Simulation summary

We ran r2SCAN on MgCdPdO4 in Imma and found that its mean Bader basin volume (Mg) is 4.6 Å³, its mean Bader basin volume (Cd) is 16.8 Å³, its mean Bader basin volume (Pd) is 11.3 Å³ and its mean Bader basin volume (O) is 12.8 Å³.
When AlZnTi2 in #123 is calculated with r2SCAN, the mean Bader basin volume (Ti) is 12.6 Å³, the mean Bader basin volume (Zn) is 18.6 Å³ and the mean Bader basin volume (Al) is 19.6 Å³.
When PtSrGe in #187 is calculated with r2SCAN, the mean Bader basin volume (Sr) is 19.1 Å³, the mean Bader basin volume (Pt) is 30.3 Å³ and the mean Bader basin volume (Ge) is 23.0 Å³.
We ran r2SCAN on Al2MgSi2 in #164 and found that its mean Bader basin volume (Mg) is 6.7 Å³, its mean Bader basin volume (Al) is 7.8 Å³ and its mean Bader basin volume (Si) is 36.5 Å³.
We ran r2SCAN on Ga2Ir3Mg3 in #71 and found that its mean Bader basin volume (Mg) is 5.1 Å³, its mean Bader basin volume (Ir) is 26.0 Å³ and its mean Bader basin volume (Ga) is 13.4 Å³.
We ran r2SCAN on La4NS3 in #139 and found that its mean Bader basin volume (La) is 22.4 Å³, its mean Bader basin volume (N) is 19.9 Å³ and its mean Bader basin volume (S) is 27.5 Å³.
We ran r2SCAN on BiGa4Zn in #12 and found that its mean Bader basin volume (Zn) is 16.2 Å³, its mean Bader basin volume (Ga) is 20.0 Å³ and its mean Bader basin volume (Bi) is 33.2 Å³.
We ran r2SCAN on CuPd2P in #62 and found that its mean Bader basin volume (Pd) is 15.6 Å³, its mean Bader basin volume (Cu) is 11.7 Å³ and its mean Bader basin volume (P) is 13.1 Å³.